1. Sr8Bi4OF2 (space group No. 139), substitutional Sn on the Bi site (SnBi) (14-fold site), 1/8 substitution: DFT (PBEsol) (remark: doubtful) net spin moment of the cell 0.382 μB, largest spin moment on one atom 0.101 μB
2. B3 BeS, substitutional Bi on the Be site (BiBe), 6.25% Bi substitution: HSE06 hybrid DFT (remark: doubtful) net spin moment of the cell 0.250 μB, largest spin moment on one atom 0.073 μB
3. Ni3V2O8 (space group No. 64), substitutional Ti on the vanadium site (Ti_{V}), 1/4 substitution: r2SCAN meta-GGA net spin moment of the cell 11 μB, largest spin moment on one atom 1.625 μB
4. NbFe2 (space group No. 227), substitutional Zn on the Fe site (ZnFe), 1/16 substitution: DFT (PBEsol) (remark: doubtful) net spin moment of the cell 14.02 μB
5. KFeO2 (space group No. 122), substitutional Ag on the K site (AgK), 1/8 substitution: r2SCAN meta-GGA net spin moment of the cell 0.000 μB, largest spin moment on one atom 3.644 μB
6. Cd3Hg3S4Se2 (space group No. 156), substitutional As on the Se site (AsSe) (next to 4 Cd), 1/6 substitution: HSE06 hybrid DFT (remark: doubtful) net spin moment of the cell 0.000 μB, largest spin moment on one atom 0.000 μB
7. MgCd4ZnTe6 (space group No. 156), substitutional Sb on the Te site (SbTe) (site 5 of 6), 16.7% Sb substitution: r2SCAN+rVV10 (remark: doubtful) net spin moment of the cell 0.188 μB, largest spin moment on one atom 0.071 μB
8. hcp Fe, Cu substitutional (CuFe), 1/36 substitution: r2SCAN meta-GGA (remark: doubtful: the cells may be in different spin or electronic states, so their differences needn't come from the stated change) net spin moment of the cell 90.64 μB
9. MgCdSSe (space group No. 156), neutral H interstitial defect (H_{i}), cell size N_atoms = 48: DFT (PBEsol) (remark: doubtful) net spin moment of the cell 0.249 μB, largest spin moment on one atom 0.007 μB
10. K2ScBiTe4 (space group No. 10), substitutional Sn on the Bi site (SnBi), 1/4 substitution: DFT (PBEsol) (remark: doubtful) net spin moment of the cell 0.435 μB, largest spin moment on one atom 0.060 μB
11. LiZrNiIn (space group No. 216), neutral missing In atom (VIn), cell size N_atoms = 32: r2SCAN meta-GGA net spin moment of the cell 1.074 μB, largest spin moment on one atom 0.123 μB
12. LiP (space group P21/c), Te substituting for P (4-fold site), 1 in 32: r2SCAN+D3(BJ) net spin moment of the cell 1 μB, largest spin moment on one atom 0.235 μB